Calculated properties

According to DFT (r2SCAN), α-ZrSi has a line resistivity at 8 nm linewidth and 300 K (square cross-section, r2SCAN with any spin-orbit coupling correction) of 54.4 μΩ·cm, a Drude relaxation time at 300 K (r2SCAN, with any spin-orbit correction) of 30.6 fs, a phonon-limited resistivity at 77 K from the Ziman formula (r2SCAN, including any spin-orbit correction) of 1.94 μΩ·cm, an unscreened free-carrier plasma energy (r2SCAN meta-GGA, any SOC correction included) of 2.85 eV, a (1/ρ)(dρ/dT) of the phonon-limited resistivity at 300 K in r2SCAN with any SOC correction of 0.402 % per K and a resistivity anisotropy ρ_max/ρ_min of 1.07.
At the DFT (r2SCAN) level, Ca2YCu2Si2S in R-3m, no. 166 (spin-orbit: if heavy) shows a line resistivity at 8 nm linewidth and 300 K (square cross-section, r2SCAN with any spin-orbit coupling correction) of 28.9 μΩ·cm.
According to DFT (r2SCAN), Nb4As3Se in P-6m2, no. 187 (spin-orbit: if heavy) has a line resistivity at 8 nm linewidth and 300 K (square cross-section, r2SCAN with any spin-orbit coupling correction) of 26.3 μΩ·cm.
According to DFT (r2SCAN), V5SiC2 in I4/mcm, no. 140 has a line resistivity at 8 nm linewidth and 300 K (square cross-section, r2SCAN with any spin-orbit coupling correction) of 33.6 μΩ·cm, a Drude relaxation time at 300 K (r2SCAN, with any spin-orbit correction) of 16.3 fs, a phonon-limited resistivity at 77 K from the Ziman formula (r2SCAN, including any spin-orbit correction) of 1.24 μΩ·cm, an unscreened free-carrier plasma energy (r2SCAN meta-GGA, any SOC correction included) of 3.40 eV, a (1/ρ)(dρ/dT) of the phonon-limited resistivity at 300 K in r2SCAN with any SOC correction of 0.461 % per K and a ratio of worst-direction to best-direction resistivity in r2SCAN, after any SOC correction of 1.45.
At the DFT (r2SCAN) level, YBC5 in Amm2 (spin-orbit: if heavy) shows a line resistivity at 8 nm linewidth and 300 K (square cross-section, r2SCAN with any spin-orbit coupling correction) of 37.8 μΩ·cm.
At the DFT (r2SCAN) level, Mg3B4O in R-3m (spin-orbit: if heavy) shows a line resistivity at 8 nm linewidth and 300 K (square cross-section, r2SCAN with any spin-orbit coupling correction) of 22.9 μΩ·cm.
At the DFT (r2SCAN) level, the scandium titanium boride Sc3TiB8 in Fmmm, no. 69 shows a line resistivity at 8 nm linewidth and 300 K (square cross-section, r2SCAN with any spin-orbit coupling correction) of 22.9 μΩ·cm, a Drude relaxation time at 300 K (r2SCAN, with any spin-orbit correction) of 20.9 fs, a phonon-limited resistivity at 77 K from the Ziman formula (r2SCAN, including any spin-orbit correction) of 0.27 μΩ·cm, an unscreened free-carrier plasma energy (r2SCAN meta-GGA, any SOC correction included) of 4.82 eV, a temperature coefficient of the phonon-limited resistivity at 300 K of 0.555 % per K and a ratio of worst-direction to best-direction resistivity in r2SCAN, after any SOC correction of 1.15.
At the DFT (r2SCAN) level, the nickel germanide Ni2Ge in P-62m, no. 189 (spin-orbit: if heavy) shows a line resistivity at 8 nm linewidth and 300 K (square cross-section, r2SCAN with any spin-orbit coupling correction) of 25.3 μΩ·cm.